r2SCAN with a full core hole gives an O atom (neighbours Ga at 1.88 Å (which has 4 O), In at 2.10 Å (6 O), Zn at 2.22 Å (5 O), In at 2.36 Å (5 O); 2.82 Å from the defect) at an O vacancy (charge +2; the missing O was bonded to 1 In, 1 Ga and 2 Zn; nearest metals In at 2.3 Å, Zn at 2.4 Å, Zn at 2.5 Å, Ga at 2.8 Å and Zn at 3.4 Å) in reduced-density amorphous InGaZnO4 (ρ = 5.24 g cm⁻³) (broadening = 1 eV, energy calibrated to expt. ZnO peak) (remark: not checked against measurements; a learned potential made the glass) a cross section at the 1st of 3 maxima in the O K-edge NEXAFS spectrum of 1.00 Mb, a σ_peak (O K-edge, 2nd of 3 peaks) of 0.74 Mb and a maximum cross-section of the 3rd of 3 peaks in the O K-edge absorption spectrum of 0.42 Mb.
r2SCAN with a full core hole predicts that an O atom (of a hydroxyl; neighbours In at 2.19 Å (which has 6 O), In at 2.20 Å (6 O), In at 2.32 Å (5 O); H at 1.005 Å; 1.01 Å from the defect) at interstitial H (charge +1; as a hydroxyl; nearest metals Ga at 2.6 Å, Zn at 2.6 Å, In at 2.7 Å, In at 2.7 Å and In at 2.7 Å) in amorphous In-Ga-Zn oxide (In:Ga:Zn = 2:3:1) (1 eV broadening, energy scale calibrated to ZnO's measured peak) (remark: not checked against measurements; a learned potential made the glass; the structure isn't a minimum in HSE06; includes a lasting rearrangement of the glass) has a cross section at the 1st of 3 maxima in the O K-edge NEXAFS spectrum of 0.67 Mb, a σ_peak (O K-edge, 2nd of 3 peaks) of 1.45 Mb and a maximum cross-section of the 3rd of 3 peaks in the O K-edge absorption spectrum of 0.37 Mb.
r2SCAN with a full core hole gives an O atom (neighbours In at 2.10 Å (which has 6 O), In at 2.12 Å (5 O), In at 2.21 Å (6 O), Ga at 2.29 Å (5 O)) in amorphous In-Ga-O with In:Ga = 2:1 (undefected host, quenched structure no. 5, broadening width 1 eV, energies corrected to reproduce the experimental peak in ZnO) (remark: not checked against measurements; a learned potential made the glass) a cross section at the 1st of 4 maxima in the O K-edge NEXAFS spectrum of 1.17 Mb, a σ_peak (O K-edge, 2nd of 4 peaks) of 0.66 Mb, a maximum cross-section of the 3rd of 4 peaks in the O K-edge absorption spectrum of 0.73 Mb and an oxygen K-edge X-ray absorption cross section at peak 4 of 4 of 0.56 Mb.
LAK with a full core hole on r2SCAN geometries predicts that an O atom (neighbours Ga at 1.88 Å (which has 5 O), Ga at 1.91 Å (6 O), Ga at 2.02 Å (5 O)) in amorphous In-Ga-Zn-O (In:Ga:Zn = 1:4:1) (undefected host, quenched structure no. 1, broadening width 1 eV, energies corrected to reproduce the experimental peak in ZnO) (remark: not checked against measurements; a learned potential made the glass) has a cross section at the 1st of 2 maxima in the O K-edge NEXAFS spectrum of 1.25 Mb and a σ_peak (O K-edge, 2nd of 2 peaks) of 0.87 Mb.